Computed values

hexagonal Laves phase NbCr2(10-10) slab, 8.4 Å slab by PBEsol => DOS within ~0.2 eV of E_F 1.224 states/eV per atom